Q: What does HSE06 on r2SCAN+rVV10 geometries give for zinc-blende-type AlN alloyed with Ca and Ti at cation fractions of 8.33% and 8.33%, respectively (0 GPa, Al40Ca4Ti4N48 quasirandom supercell, single configuration) (remark: not checked against measurements)?
A: The highest filled level relative to the wurtzite phase's (aligned at the anions) is 0.16 eV and the lowest empty level relative to the wurtzite phase's (aligned at the anions) is -0.02 eV.

Task: estimate the G₀W₀@r2SCAN + r2SCAN relaxation energies result for a H_N center in α-Si3N4 (P31c, trigonal) (2a site, CN = 3 (Si), d_avg = 1.73 Å) (remark: the host's gap may be too narrow; not converged with the cell's size; not checked against measurements).
Answer: transition level above valence band (+2/0) 1.92 eV

Task: estimate the r2SCAN+rVV10 result for AlN in the flat-layer P6_3/mmc-type hexagonal structure (planarity imposed), 45.8% of cation sites occupied by Sc (0 GPa, Al26Sc22N48 quasirandom supercell, single configuration).
Answer: volume per cation site 22.71 Å³ and c/a ratio 1.243

Task: estimate the harmonic transition-state theory on RPBE//rev-vdW-DF2 result for CH3CH(CH2)CH3 transfer from Al(CH3CH(CH2)CH3)3Cl* to the Al/Ni-terminated NiAl(110) surface to give Al(CH3CH(CH2)CH3)2Cl* and CH3CH(CH2)CH3* (remark: only an estimate, as no saddle converged).
Answer: log10 of the forward rate constant in s⁻¹ (200 °C) 9.9, log10 of the forward rate constant in s⁻¹ (300 °C) 10.4, log10 of the forward rate constant in s⁻¹ (400 °C) 10.7 and log10 of the backward rate constant in s⁻¹ (300 °C, per site at unit coverages) 5.2

Q: What does LAK on r2SCAN geometries give for an In atom (bonded to 6 O at 2.11 to 2.53 Å) in amorphous In-Ga-Zn-O (In:Ga:Zn = 2:1:1) (pristine structure from quench run 1) (remark: such values missed their lab check, which had only other elements; a learned potential made the glass)?
A: The quadrupole coupling C_Q of ¹¹⁵In is -174 MHz.

Q: What does r²SCAN give for wurtzite Al0.75Sc0.25N containing 8.33 at.% yttrium relative to total cations ((0001) growth plane, -1% biaxial strain, one quasi-random Al32Sc12Y4N48 simulation cell, free of domain walls) (remark: not checked against measurements)?
A: The elastic constant C11 is 300 GPa, the elastic constant C12 is 154 GPa, the elastic constant C13 is 127 GPa, the elastic constant C33 is 244 GPa and the elastic constant C44 is 89 GPa.

Task: estimate the RPBE//r2SCAN+rVV10 result for the reaction PH3(g) → PH2* + H* (dissociative adsorption) at the two atoms of one dimer (bare Ge and bare Ge) on otherwise H-covered Si(001)-2×1 (2.36 nm² cell) (remark: r2SCAN+rVV10 missed its lab check on barriers).
Answer: activation barrier (from the adsorbed state) 0.79 eV, transition-state energy (relative to the separated reactants) 0.36 eV and reverse barrier 1.50 eV

Task: estimate the r2SCAN+rVV10 result for isolated Cd atom on substrate-free 1H-WS2 single layer with a through-thickness S divacancy, one S atom missing from each face at the same lateral site (adsorbed state, relaxed).
Answer: Bader charge of Cd 0.05 e, Hirshfeld moment of Cd 0.00 μB, net spin moment 0 μB, shortest Cd-S distance 3.80 Å and shortest Cd-W distance 4.17 Å